Calculated properties

Task: estimate the DFT (PBEsol) result for SnZn3O4 (space group P3m1).
Answer: mean atomic volume 13.1 A^3/atom

Task: estimate the MACE-MPA-0+D3(BJ) (machine-learned potential) result for 1T-HfSe2 (+1% biaxial strain in the (0001) plane).
Answer: lowest zone-centre optic mode frequency (negative when imaginary) 117.4 cm⁻¹

Task: estimate the GW (G0W0@PBEsol) result for WO3 (space group Pm-3m) (+1.5% biaxial strain in the (001) plane, other dimensions held).
Answer: calculated minimum direct energy gap 2.082 eV
In experiments on unstrained WO3 (P21/c), the smallest direct gap is 3.5 eV (direct optical gap, photoelectrochemical).

Q: What does MACE-MPA-0+D3(BJ) (machine-learned potential) give for Mg2SiO4 (space group Fd-3m) (-0.8% uniaxial strain along [110])?
A: The E_strain is 0.562 meV atom⁻¹ and the stress along the uniaxial loading direction (positive for tension) is -2.390 GPa.

Q: What does SevenNet-0 (machine-learned potential) give for Hf4GaAlC2 (space group P-6m2)?
A: The ΔE_f is -0.75 eV per atom.

Q: What does DFT (PBEsol) give for SiSn (space group R-3m)?
A: The mean atomic volume is 26.7 A^3/atom.

Task: estimate the DFT (PBEsol) result for a sheet of PtO2.
Answer: IP 6.93 eV

Q: What does DFT (PBEsol) give for Cr2Tl (space group I4/mmm)?
A: The mean atomic volume is 14.6 A^3/atom.

Q: What does DFT (PBE) give for ordered Ga0.8Al0.2P (space group Cm) (-1% biaxial strain in the (001) plane)?
A: The mean atomic volume is 20.6 A^3/atom.

Q: What does DFT (PBEsol) give for ordered In0.75Al0.25N (space group Pm) (-3% biaxial strain in the (001) plane)?
A: The mean atomic volume is 13.6 A^3/atom.

Task: estimate the r2SCAN meta-GGA result for Ba3B2As4 (space group P212121).
Answer: calculated E_g 1.79 eV

Q: What does PET-MAD-S 1.6 (machine-learned potential) give for an ultrathin sheet of SnNb2Te6?
A: The ΔE_f is -0.37 eV per atom.

Task: estimate the DFT (PBEsol) result for Nb2AsP (space group Imm2) (-0.75% biaxial strain in the (001) plane).
Answer: a-axis lattice constant 3.329 Å, b-axis length 3.377 Å, c lattice constant 11.53 Å, mass density 7.470 g/cm³, average nearest-neighbor distance ⟨d_NN⟩ 2.534 Å and shortest P nearest-neighbour distance 2.511 Å

Task: estimate the DFT (PBE) result for BaTiO2S (space group Pm) (-1.6% uniaxial strain along [010]).
Answer: calculated E_g 1.77 eV

Q: What does DFT-LDA give for an ultrathin sheet of Bi2S3 (remark: without LO-TO splitting)?
A: The top zone-centre optical mode is 268 cm⁻¹.

Q: What does PBE+D3(BJ) give for ZnSiN2 (space group R3m) (at 6 GPa)?
A: The mean atomic volume is 10.2 A^3/atom.